At the r2SCAN+SOC level, a Pb substitutional on Sn in WSnS2Se2 in P-6m2 (1 in every 4 substituted) (remark: doubtful: it includes the strain energy of another functional's geometry) shows a substitution energy E_sub of 0.92 eV.
At the r²SCAN level, a Ga substitutional on Ge in FeB-type ZrGe (1 in every 16 substituted) shows a substitution energy E_sub of 0.04 eV.
At the r²SCAN level, O substituting for N (site 1 of 3) in ZrNb5N6 in P-6m2 (1 in 24) shows a substitution energy E_sub of -1.30 eV.
According to PBEsol, an Au substitutional on Cu in Ti2CuSn in P4/mmm (1 in every 8 substituted) has a substitution energy E_sub of -0.58 eV.
According to BLYP, Ge substituting for Al (next to 3 P and 1 Sb) in Al5PAsSb3 in R3m (1 in 20) (remark: doubtful: it includes the strain energy of another functional's geometry) has a substitution energy E_sub of 1.69 eV.
According to SOGGA, a Cd substitutional on Cu in Pt3AgCu2Al2 in Pmmm (1 in every 8 substituted) has a substitution energy E_sub of 0.66 eV.
At the PET-OMat-S (machine-learned potential) level, Cd substituting for Ag in Pd2Au5Ag in Pbam (1 in 4) shows a substitution energy E_sub of -0.63 eV.
According to MACE-MPA-0 (machine-learned potential), Si substituting for Al in Pd2Al in Pnma (1 in 8) has a substitution energy E_sub of 0.49 eV.
At the r²SCAN level, an Y substitutional on Te in alpha-TeO2 (1 in every 8 substituted) shows a substitution energy E_sub of -6.06 eV.
According to r²SCAN, a Mn substitutional on Ge in phenacite-type Ge3N4 (1 in every 18 substituted) has a substitution energy E_sub of 0.96 eV.
At the PBEsol level, an In substitutional on Si in Ba3Ga2Si2 in C2/m (1 in every 10 substituted) (remark: doubtful: it relaxed to a cell whose proportions differ from the given one's by over 8%) shows a substitution energy E_sub of 0.40 eV.
At the PBEsol level, Br substituting for Te in Cd7S3Se2Te2 in Imm2 (1 in 4) shows a substitution energy E_sub of 0.06 eV.
At the HSE06 level, Zn substituting for Ir in IrO2 in P42/mnm (1 in 8) shows a substitution energy E_sub of -0.16 eV.
At the r2SCAN+D3(BJ)-ATM level, a Sb substitutional on Si in gamma-Y2Si2O7 in P2_1/c (1 in every 8 substituted) shows a substitution energy E_sub of 6.81 eV.
According to r²SCAN, a Ni substitutional on Mg (site 1 of 2) in Mg3Sc9O2 in P-3m1 (1 in every 6 substituted) has a substitution energy E_sub of -0.05 eV.
According to r²SCAN, a Li substitutional on Hg (site 2 of 2) in ordered Cd0.5Hg0.5Te in P3m1 (1 in every 8 substituted) has a substitution energy E_sub of -0.98 eV.
At the r²SCAN level, a F substitutional on O in Zn2BiSbO6 in R-3 (1 in every 18 substituted) shows a substitution energy E_sub of 0.26 eV.
According to PBEsol, a Pd substitutional on Ni (13-fold site) in Ni8N in Fm-3m (1 in every 32 substituted) has a substitution energy E_sub of 0.53 eV.
According to LDA, O substituting for N in Hf4BN2 in Cmcm (1 in 12) (remark: doubtful: it includes the strain energy of another functional's geometry) has a substitution energy E_sub of -1.42 eV.
At the r²SCAN level, a Bi substitutional on Zn in Ag2ZnI4 in Pmn2_1 (1 in every 4 substituted) shows a substitution energy E_sub of 1.92 eV.
According to PBEsol, Si substituting for Al (site 2 of 2) in InGaAl2P4 in I-4 (1 in 10) has a substitution energy E_sub of 1.75 eV.
At the r²SCAN level, a S substitutional on O in Fe3AuO in Cmcm (1 in every 6 substituted) shows a substitution energy E_sub of 2.51 eV.
According to PET-MAD-S 1.6 (machine-learned potential), a Cd substitutional on In in MgSc2In in Cmcm (1 in every 12 substituted) has a substitution energy E_sub of 0.58 eV.
At the r²SCAN level, a substitutional N impurity in AA-stacked graphite (C) (1 in every 36 substituted) (remark: doubtful: it includes the strain energy of another functional's geometry) shows a substitution energy E_sub of 1.01 eV.
At the PBEsol level, a Sn substitutional on Ti (next to 5 C and 1 N) in TiNbCN in C2/m (1 in every 12 substituted) shows a substitution energy E_sub of 6.47 eV.
According to PBEsol, a Zn substitutional on Mn in Mn2IrN in P-6m2 (1 in every 18 substituted) (remark: doubtful) has a substitution energy E_sub of 1.57 eV.
At the HSE06 level, a P substitutional on As in Ni5SiAs in P4/mmm (1 in every 4 substituted) (remark: doubtful: it includes the strain energy of another functional's geometry) shows a substitution energy E_sub of -0.82 eV.
At the MACE-MPA-0 (machine-learned potential) level, a Ru substitutional on Co in CoPtNi2Al2 in P4mm (1 in every 4 substituted) (remark: doubtful: it relaxed to a cell whose proportions differ from the given one's by over 8%) shows a substitution energy E_sub of 0.26 eV.
At the r²SCAN level, Se substituting for N in Co3N in P6322 (1 in 6) (remark: doubtful) shows a substitution energy E_sub of 2.03 eV.
According to MACE-MPA-0 (machine-learned potential), a Sc substitutional on Hf in HfNb2Mo in F-43m (1 in every 8 substituted) has a substitution energy E_sub of 0.57 eV.
According to PBEsol, Be substituting for Bi (6-fold site) in BiNbO4 in P-1 (1 in 4) has a substitution energy E_sub of -0.30 eV.
At the MACE-MPA-0+D3(BJ) (machine-learned potential) level, a Li substitutional on Si in SiO2 in P6_322 (1 in every 12 substituted) shows a substitution energy E_sub of 10.25 eV.